First-principles data

We ran HSE06 ΔSCF on r²SCAN+rVV10 geometries on a surface Si atom (bonded to 3 Si, and to Si of the adsorbate; 0.3 Å below the adsorbate-free surface's top heavy atom; one of 2 alike) beside intact adsorbed SiF2 on Si(100)-p(2×2) (clean, buckled dimers) (adsorbed at an areal density of 0.85/nm²) (remark: its lab check passed, but had no case like this) and found that its core-level Si 2p3/2 binding energy (from the vacuum level of the adsorbate-free surface, calibrated to one measured line) is 104.16 eV and its core-level Si 2p3/2 binding-energy shift (relative to the substrate's own line) is -0.13 eV.